formula & system & method & remark & result \\
\hline
a-In-Zn-O (cation ratio In:Zn = 1:5) & Zn atom (bonded to 4 O; 3.61 Å from the defect) at interstitial H (charge -1; as a hydroxyl; nearest metals Zn at 2.5 Å, Zn at 2.6 Å, Zn at 2.6 Å, Zn at 2.7 Å and In at 2.7 Å) & r2SCAN & not checked against measurements; a learned potential made the glass; it may ionize in a larger cell; metals trap two of the electrons, and in HSE06 such forms are almost never as stable as charge +1; includes a lasting rearrangement of the glass; without the cell's charged background, about 0.2 eV higher per unit of positive charge; with the core hole its sign may differ & initial-state Zn 1s binding-energy shift (relative to its element's mean in the defect-free film) -0.19 eV; initial-state Zn 1s binding-energy shift (relative to the same atom without the defect) 0.04 eV \\
theta-alumina & S in an interstitial position, most stable configuration on the diffusion path & r2SCAN & not checked against measurements & lowest principal value of the elastic dipole (positive if it expands the crystal) (charge 0) 12.7 eV; middle principal value of the elastic dipole (positive if it expands the crystal) (charge 0) 16.6 eV; highest principal value of the elastic dipole (positive if it expands the crystal) (charge 0) 35.3 eV \\
clean θ-TaN(0001) (Ta-terminated) & ordered monolayer of the phosphonic acid C8H19O3P (R-PO(OH)2 → RPO3H* + ½ H2, R = octyl), coverage 4.48 molecules nm⁻², 1 per surface cell & rev-vdW-DF2 & this kind of calculation missed its lab check; such changes were mostly too negative & change in work function on coating -3.46 eV \\
adsorbate-free hexagonal-phase La$_2$O$_3$(0001) & ordered monolayer of the amine C12H27N (R-NH2 → RNH2*, R = dodecyl), coverage 3.74 molecules nm⁻², 2 per surface cell & rev-vdW-DF2 & this kind of calculation missed its lab check; such changes were mostly too negative & change in work function on coating (the step in the vacuum level, with no band bending) -1.14 eV \\